First-principles data

With DFT (r2SCAN), we obtain for a neutral Au vacancy defect (VAu) in Ba3Au in Cmcm (24-site supercell) an average nearest-neighbor outward relaxation at the defect site of 0.060 Å and a maximum atomic displacement in the host lattice of 0.087 Å.

With DFT (r2SCAN), we obtain for a neutral Ga-on-Sb antisite defect (GaSb) in zinc-blende GaSb (32-site supercell) an average nearest-neighbor outward relaxation at the defect site of -0.203 Å and a maximum atomic displacement in the host lattice of 0.203 Å.

With DFT (r2SCAN), we obtain for a neutral Si-on-Cu antisite defect (SiCu) in Cu2HgSiS2Se2 in C2 (32-site supercell) an average nearest-neighbor outward relaxation at the defect site of 0.071 Å and a maximum atomic displacement in the host lattice of 0.770 Å.

With DFT (r2SCAN), we obtain for a neutral Ge-on-Ti antisite (14-fold site) in Ti5Ge2Si in Fmmm (32-atom cell) an average nearest-neighbor outward relaxation at the defect site of 0.029 Å and a maximum atomic displacement in the host lattice of 0.196 Å.

Calculations on a neutral V vacancy (next to 4 Al and 10 V) in V3Al in Cmmm (36-atom cell) with DFT (r2SCAN) yield an average nearest-neighbor outward relaxation at the defect site of -0.022 Å and a maximum atomic displacement in the host lattice of 0.186 Å.

With DFT (r2SCAN), we obtain for a neutral Si vacancy defect (VSi) in SnGe2Si3N8 in R3m (28-site supercell) an average nearest-neighbor outward relaxation at the defect site of 0.191 Å and a maximum atomic displacement in the host lattice of 0.286 Å.

With DFT (r2SCAN), we obtain for a neutral Fe vacancy defect (VFe) in FeCoPd2 in I4/mmm (32-site supercell) an average nearest-neighbor outward relaxation at the defect site of -0.001 Å and a maximum atomic displacement in the host lattice of 0.093 Å.

Calculations on a neutral Se vacancy defect (VSe) (site 3 of 3) in WMo3Se3Te5 in P1 (24-site supercell) with r²SCAN+rVV10 yield an average nearest-neighbor outward relaxation at the defect site of -0.096 Å and a maximum atomic displacement in the host lattice of 0.148 Å.